First-principles data

Sr2HfAlO6 (space group Fm-3m), Zr substituting for Sr, 1 in 8 / r2SCAN / substitution energy E_sub: -3.82 eV
Ba1 Cu5 P2 Pd1 (space group P4/mmm, No. 123), substitutional oxygen on the phosphorus site (O_P), 1/8 substitution / PBEsol (remark: doubtful) / substitution energy E_sub: -0.36 eV
YMnCo4 (space group F-43m), Fe substituting for Mn, 1 in 4 / r2SCAN / substitution energy E_sub: 0.70 eV
SrPd4Al8 (space group C2/m), Au substituting for Pd, 1 in 8 / HSE06 / substitution energy E_sub: 1.13 eV
Nb2SSe3 (space group P-6m2), Sb substituting for Nb (site 1 of 3), 1 in 12 / r²SCAN+D3(BJ) / substitution energy E_sub: 4.07 eV
Cu1 Nb2 Se6, substitutional sulfur on the selenium site (S_Se) (site 2 of 3) in a sheet, 1/18 substitution / r²SCAN+rVV10 (remark: doubtful: it includes the strain energy of another functional's geometry) / substitution energy E_sub: -0.37 eV
Cu2 Nb8 O21 (space group C2/m, No. 12), substitutional germanium on the oxygen site (Ge_O) (site 3 of 8), 1/21 substitution / r²SCAN+D3(BJ) / substitution energy E_sub: 8.29 eV
Sr2Pt4Zn3In (space group P-4m2), Tl substituting for In, 1 in 4 / PBEsol / substitution energy E_sub: 0.78 eV
B1 cadmium selenide, substitutional arsenic on the cadmium site (As_Cd), 1/16 substitution / MACE-MPA-0 (machine-learned potential) / substitution energy E_sub: 0.89 eV
Mg1 Ni1 Si1 (space group P4/nmm, No. 129), substitutional aluminum on the nickel site (Al_Ni), 1/8 substitution / MS-PBEl (remark: doubtful: it includes the strain energy of another functional's geometry) / substitution energy E_sub: 0.79 eV
Ca1 Rh1 Si1 (space group P4/nmm, No. 129), substitutional nickel on the silicon site (Ni_Si), 1/8 substitution / BEEF-vdW (remark: doubtful: it includes the strain energy of another functional's geometry) / substitution energy E_sub: 1.52 eV
Cu2 Ge1 Te4 Zn1 (space group I-4, No. 82), substitutional phosphorus on the copper site (P_Cu) (site 2 of 2), 1/8 substitution / LDA (remark: doubtful: it includes the strain energy of another functional's geometry) / substitution energy E_sub: 2.33 eV
Al6Ge5 (space group R-3c), Si substituting for Al, 1 in 24 / vdW-DF2 (remark: doubtful: it includes the strain energy of another functional's geometry) / substitution energy E_sub: 1.51 eV
Au4 Ti1 (space group C2/m, No. 12), substitutional cobalt on the titanium site (Co_Ti), 1/6 substitution / PBEsol / substitution energy E_sub: 2.41 eV
wurtzite gallium(III) arsenide, substitutional mercury on the gallium site (Hg_Ga), 1/18 substitution / LDA (remark: doubtful: it includes the strain energy of another functional's geometry) / substitution energy E_sub: 1.45 eV
CoCu2Al4 (space group C2/m), Au substituting for Cu, 1 in 10 / PBEsol / substitution energy E_sub: -0.38 eV
1T-titanium diselenide, substitutional tellurium on the titanium site (Te_Ti), 1/9 substitution / r²SCAN+D3(BJ) / substitution energy E_sub: 4.34 eV
Mg3Zn8Al (space group R3m), Ga substituting for Al, 1 in 4 / HSE06 (remark: doubtful: it includes the strain energy of another functional's geometry) / substitution energy E_sub: -0.11 eV
O6 V2 W1 (space group P4_2/mnm, No. 136), substitutional chromium on the tungsten site (Cr_W), 1/4 substitution / r²SCAN+rVV10 / substitution energy E_sub: -0.32 eV
Ag1 Mg5 Rh1 (space group P4/mmm, No. 123), substitutional nickel on the rhodium site (Ni_Rh), 1/4 substitution / r2SCAN / substitution energy E_sub: 1.22 eV
TaNb2CN2 (space group P-6m2), O substituting for N (next to 3 Nb and 3 Ta), 1 in 16 / PBEsol / substitution energy E_sub: -0.67 eV
ordered Mg0.5Cd0.5S0.25Te0.75 (space group P1, No. 1), substitutional arsenic on the tellurium site (As_Te) (next to 3 Cd and 1 Mg), 1/12 substitution / r2SCAN / substitution energy E_sub: 1.73 eV
L12 titanium trialuminide, substitutional silicon on the aluminum site (Si_Al), 1/48 substitution / r²SCAN+SOC (remark: doubtful: it includes the strain energy of another functional's geometry) / substitution energy E_sub: 0.50 eV
Mo1 S5 Te1 W2 (space group P3m1, No. 156), substitutional arsenic on the sulfur site (As_S) (site 2 of 5), 1/20 substitution / MS2 (remark: doubtful: it includes the strain energy of another functional's geometry) / substitution energy E_sub: 1.86 eV